First-principles data

Cl4 I2 Rb2 Te1 [P-1] | r2SCAN+rVV10 | net magnetization 0.00 Bohr magnetons per atom
Na3TbTl4 [R3m] | r²SCAN (remark: 4f moments left out) | net magnetization 0.00 Bohr magnetons per atom
I1 Si1 Y2 [P63/mmc] | r²SCAN | net magnetization 0.00 Bohr magnetons per atom
Ag1 K1 Pt1 [Imma] | r²SCAN | net magnetization 0.00 Bohr magnetons per atom
titanium dioxide [P2/m] | r²SCAN | net magnetization 0.00 Bohr magnetons per atom
La1 P2 Ru2 [I4/mmm] | GGA-PBEsol | net magnetization 0.00 Bohr magnetons per atom
TlGe3TeI5 [P3m1] | r²SCAN | net magnetization 0.00 Bohr magnetons per atom
Sn2NbS2 [R3m] | r²SCAN | net magnetization 0.00 Bohr magnetons per atom